Computed values

compound & symmetry & case & functional & remark & result \\
\hline
monoclinic HfO2 & - & P_{Hf} center, q = -1, P relaxed off-site, no electron–phonon scattering, defect density 1e20 cm⁻³, isotropic average & PBEsol (partly with r2SCAN force constants) + T-matrix and Boltzmann transport & the same calculation in r2SCAN missed its lab check on dopants that give free carriers; the defect's scattering is probably a little low; the host's anharmonic force constants fit less well than usual & lattice thermal conductivity at 300 K (with only the defect's force-constant change) 10.9 W/(m K) \\
beta-Ga2O3 & - & Si_{Ga} center, tetrahedral Ga position, defect charge +1, defect conc. 1E20/cm³, carrier–phonon scattering omitted, directional avg. & PBEsol (partly with r2SCAN force constants) + T-matrix and Boltzmann transport & the same calculation in r2SCAN missed its lab check on dopants that give free carriers; the defect's scattering is probably a little low & lattice thermal conductivity at 300 K (with only the defect's force-constant change) 15.5 W/(m K) \\
ZnInGaO4 & R3m & Au on Zn's site, ordered model, charge +1, no free-carrier scattering, 1e20 defects/cm³, averaged over directions & PBEsol (partly with r2SCAN force constants) + T-matrix and Boltzmann transport & the same calculation in r2SCAN missed its lab check on dopants that give free carriers; the real, disordered material conducts heat much less well & lattice thermal conductivity at 300 K (with only the defect's mass change) 17.8 W/(m K) \\
4H-CSi & - & W_{Si} center, 4H, Si(k) site, q = +2, defect concentration 1×10²⁰ cm⁻³, free-carrier scattering neglected, directionally averaged & PBEsol (partly with r2SCAN force constants) + T-matrix and Boltzmann transport & the same calculation in r2SCAN missed its lab check on dopants that give free carriers; the defect's scattering is probably a little low; from a small supercell, whose images affect the defect strongly & lattice thermal conductivity at 300 K (with only the defect's force-constant change) 272 W/(m K) \\